Simulation summary

Calculations on Li2TaNbO6 (R-3) with r2SCAN+rVV10 yield a mean atomic volume of 10.5 Å³ per atom.